{"compound": "VNbO4", "space_group": "Cmmm", "system": "biaxially strained by +2% in the (001) plane", "method": "r²SCAN", "average DOS within approximately ±0.2 eV of the Fermi level [states/eV per atom]": 0.328, "degree of spin polarisation around EF [%]": 94.10, "largest single-site spin moment (m_max) [Bohr magnetons]": 1.783, "energy relative to the unstrained structure [meV atom⁻¹]": 12.33, "⟨σ∥⟩ (tension positive) [GPa]": 7.519}
{"compound": "Mg6AuCu", "space_group": "P4/mmm", "method": "LAK", "average DOS within approximately ±0.2 eV of the Fermi level [states/eV per atom]": 0.316}
{"compound": "ordered Sn0.375Si0.125Ge0.5", "space_group": "R3", "system": "biaxially strained by +1% in the (0001) plane", "method": "GGA-PBE", "average DOS within approximately ±0.2 eV of the Fermi level [states/eV per atom]": 0.368, "energy relative to the unstrained structure [meV atom⁻¹]": 0.959, "⟨σ∥⟩ (tension positive) [GPa]": 0.687}
{"compound": "ZrSeTe", "system": "sheet, -2% uniaxial strain in its plane, at right angles to a shortest lattice vector", "method": "WC", "average DOS within approximately ±0.2 eV of the Fermi level [states/eV per atom]": 0.297}
{"compound": "BiTaSe4", "space_group": "P-6m2", "method": "LAK", "average DOS within approximately ±0.2 eV of the Fermi level [states/eV per atom]": 0.695}
{"compound": "ZnNiB", "space_group": "Pmn2_1", "method": "r²SCAN", "average DOS within approximately ±0.2 eV of the Fermi level [states/eV per atom]": 0.329}
{"compound": "LiCo2GaO4", "space_group": "C2/m", "system": "+3% biaxial strain parallel to (001), zero out-of-plane strain", "method": "r²SCAN", "remark": "doubtful", "average DOS within approximately ±0.2 eV of the Fermi level [states/eV per atom]": 0.053}
{"compound": "TiMoSe4", "space_group": "P-6m2", "system": "-0.75% strain applied along the [0001] axis", "method": "r²SCAN", "remark": "doubtful", "average DOS within approximately ±0.2 eV of the Fermi level [states/eV per atom]": 0.180}
{"compound": "ZrMoN2", "space_group": "P63/mmc", "system": "at 4 GPa", "method": "GGA-PBEsol", "average DOS within approximately ±0.2 eV of the Fermi level [states/eV per atom]": 0.602}
{"compound": "yuanjiangite (AuSn)", "method": "WC", "average DOS within approximately ±0.2 eV of the Fermi level [states/eV per atom]": 0.323, "⟨vF⟩ [10⁵ m/s]": 11.60}
{"compound": "ordered W0.875Mo0.125", "space_group": "P-4m2", "system": "+1.5% strain applied along the [110] axis", "method": "GGA-PBEsol", "average DOS within approximately ±0.2 eV of the Fermi level [states/eV per atom]": 0.341, "energy relative to the unstrained structure [meV atom⁻¹]": 3.280, "uniaxial stress σ (positive in tension) [GPa]": 4.417}
{"compound": "WAs2", "space_group": "I4/mmm", "method": "r²SCAN", "average DOS within approximately ±0.2 eV of the Fermi level [states/eV per atom]": 0.780, "⟨vF⟩ [10⁵ m/s]": 4.847}
{"compound": "AgInPb2", "space_group": "P-6m2", "method": "r²SCAN", "average DOS within approximately ±0.2 eV of the Fermi level [states/eV per atom]": 0.416}
{"compound": "Mn2CoAgSb2", "space_group": "R3m", "system": "-2% strain applied along the [11-20] axis", "method": "GGA-PBE", "average DOS within approximately ±0.2 eV of the Fermi level [states/eV per atom]": 0.338, "degree of spin polarisation around EF [%]": 70.11, "largest single-site spin moment (m_max) [Bohr magnetons]": 3.842, "energy relative to the unstrained structure [meV atom⁻¹]": 1.648, "uniaxial stress σ (positive in tension) [GPa]": -1.381}
{"compound": "Sr2RhO4", "space_group": "I4/mmm", "system": "at 15 GPa", "method": "GGA-PBEsol", "average DOS within approximately ±0.2 eV of the Fermi level [states/eV per atom]": 0.553, "degree of spin polarisation around EF [%]": -4.16, "largest single-site spin moment (m_max) [Bohr magnetons]": 0.119}
{"compound": "Ba2SbNbO6", "space_group": "P4/mmm", "method": "SCAN", "remark": "doubtful", "average DOS within approximately ±0.2 eV of the Fermi level [states/eV per atom]": 0.142}